At the ωB97M-V//ωB97X-D3(BJ) level, the gas-phase proton-transfer reaction TaCl₂F₃ + HCl → TaCl₃F₂ + HF (remark: this method missed its lab check on activation energies; the saddle lies below the separated products) shows an enthalpy barrier at 298 K with respect to the free reactants on the singlet potential energy surface of 20.0 kJ/mol.

According to ωB97M-V//ωB97X-D3(BJ), the gas-phase proton-transfer reaction Ru(OH)₂F₃ + H₂O → Ru(OH)₃F₂ + HF (remark: this method missed its lab check on activation energies) has a ΔH‡(298 K) relative to separated reactants on the doublet surface of 1.8 kJ/mol.